Q: What does RPBE on rescaled r2SCAN geometries give for a free-standing 1.68 nm thick (100) film of PdSi (Pnma) (24 atomic layers, both faces Si-terminated and cut 0.97 Å above the next Pd layer) (remark: this method missed its lab check on elements' work functions)?
A: The work function Φ is 4.80 eV.